Calculated properties

Crystal; Space group; System; Method; Result
η-Fe2C; -; nonmagnetic calculation; WC; DOS within ~0.2 eV of EF 1.785 states/eV per atom
Ga3B3N5As; P3m1; -; r2SCAN+rVV10; volume per atom 10.0 Å^3/atom